Formula & Symmetry & Method & Formation energy from the elements [eV per atom] & experiment \\
\hline
MgTi$_{10}$H$_{8}$ & Immm & PBE & -0.3 & - \\
ScVF$_{6}$ & R$\bar{3}$ & r²SCAN+U & -3.7 & - \\
RuTa$_{2}$S$_{2}$ & I4/mmm & PBE & -0.5 & - \\
α-zirconium nitride chloride & Pmmn & HSE06+D3 & -2.0 & - \\
Tl4GeTe3 & I4/mcm & PBE & -0.2 & - \\
Lu$_{3}$SnC & Pm$\bar{3}$m & r2SCAN & -0.8 & - \\
trigonal GST-147 & - & r²SCAN+rVV10 & -0.1 & formation enthalpy = -135.32 kJ/mol (layered tetradymite-like, 298 K, silver-saturated, extrapolated from 455-505 K, EMF of galvanic cells) \\
lead(II) sulfate & I4$_{1}$/amd & r2SCAN & -1.5 & PbSO4 (orthorhombic, Pnma): formation enthalpy = -1.59 eV/atom \\
BaCu$_{2}$P$_{4}$ & I4/mmm & r2SCAN & -0.5 & - \\
antifluorite magnesium plumbide & - & PBE & -0.1 & formation enthalpy = -52.72 kJ/mol \\
PtBeAl$_{3}$ & P3m1 & PBE & -0.4 & - \\
ordered BSe$_{0.25}$S$_{0.75}$ & R3m & r²SCAN+rVV10 & -0.4 & - \\
Ta3ReS6 & P63/mcm, no. 193 & r2SCAN & -1.1 & - \\
Hf$_{4}$Os$_{3}$Ir & Im$\bar{3}$m & PBE & -0.7 & - \\
Sr$_{2}$MnO$_{3}$F & P4/nmm & r²SCAN+rVV10 & -3.1 & - \\
Pt$_{2}$Te$_{3}$ & R$\bar{3}$m & r²SCAN+D4 & -0.4 & - \\